DFT results

* Sc-Pt-Ag-Zn compound ScPtAgZn (F-43m), (110) surface, film 9.0 angstroms in thickness: DFT-LDA workfunction 4.04 eV